Computed values

Al(C2H5)3F adsorbed on Al/Ir-terminated IrAl(110)
functional: rev-vdW-DF2
remark: a bond is so stretched that an adsorbate may be little more than its pieces
longest C-C bond length within the adsorbate: 1.54 Å
longest Al-C bond length within the adsorbate: 2.41 Å
Al-F bond length within the adsorbate: 1.86 Å

Co(CH3C(O)CHC(CH2)O)(acac)2 adsorbed on Al/Co-terminated CoAl(110), acac: acetylacetonate
functional: rev-vdW-DF2
remark: close to its periodic image, so may depend on the cell's size
longest C-C bond length within the adsorbate: 1.52 Å
longest C-O bond length within the adsorbate: 1.43 Å
longest Co-O bond length within the adsorbate: 2.09 Å

cyclo[CH₂CH₂CH₂CH₂CH₂] adsorbate on the Si-terminated (112) facet of tetragonal MoSi₂
functional: rev-vdW-DF2
longest C-C bond length within the adsorbate: 1.55 Å

cyclo[CH2CH2CH2CH2CH2] adsorbed on Al/Rh-terminated RhAl(110)
functional: rev-vdW-DF2
longest C-C bond length within the adsorbate: 1.56 Å

cyclo[CH2CH2CH2CH2CH2CH2CH2CH2] adsorbed on Ir(111)
functional: rev-vdW-DF2
longest C-C bond length within the adsorbate: 1.54 Å

cyclo-CH(CH₂CH₃)CH₂CH₂CH₂CH₂ adsorbed on Mo(110)
functional: rev-vdW-DF2
longest C-C bond length within the adsorbate: 1.54 Å

cyclo[CH(CH(CH3)2)CH2CH2CH(CH3)CH2CH2] adsorbed on Ru(10-11)
functional: rev-vdW-DF2
longest C-C bond length within the adsorbate: 1.55 Å

cyclo[CH2CH2CH2CH2CH2] adsorbed on Si-terminated C49-TiSi2(021) (axes a < c < b)
functional: rev-vdW-DF2
longest C-C bond length within the adsorbate: 1.56 Å

adsorbed BH₂N(C(CH₃)(NCH(CH₃)₂))(CH(CH₃)₂) on cobalt (0001)
functional: rev-vdW-DF2
longest C-C bond length within the adsorbate: 1.53 Å

Ru(Me-amd)2(CO)2 adsorbed on Al-terminated RuAl(100), Me-amd: N,N'-dimethylacetamidinate
functional: rev-vdW-DF2
longest C-C bond length within the adsorbate: 1.51 Å
longest Ru-C bond length within the adsorbate: 1.99 Å
longest C-O bond length within the adsorbate: 1.28 Å